Calculated properties

Crystal	Space group	System	Theory	Remark	Result
Sc2CrPt9	P4/mmm	neutral Pt-on-Sc antisite, 24-atom cell	DFT (r2SCAN)	-	density of states within about 0.4 eV of the Fermi energy 0.894 states/eV per atom; spin polarization near the Fermi level 19.51 %; net spin magnetization integrated over the cell 5.378 Bohr magnetons; largest single-site spin moment (m_max) 3.396 Bohr magnetons
AlInGa6Te4Se4	P1, No. 1	-	MACE-MPA-0+D3(BJ) (machine-learned potential)	-	G_Hill 16.36 GPa; modulus of elasticity (Hill average) 41.34 GPa; highest phonon frequency at q = 0 for the cell used in the calculation 350.4 cm^-1; enthalpy of mixing ΔH_mix from the Cm end members InGa3Te2Se2 and AlGa3Te2Se2 0.508 meV/atom; Poisson's ratio (Voigt–Reuss–Hill average) 0.263
Cu6BiSbSe8	Amm2, No. 38	-	hybrid DFT (HSE06)	-	density of states within about 0.4 eV of the Fermi energy 0.382 states/eV per atom
Hf3In5	Cmmm, No. 65	-	optB88-vdW	doubtful: it includes the strain energy of another functional's geometry	formation energy -0.12 eV per atom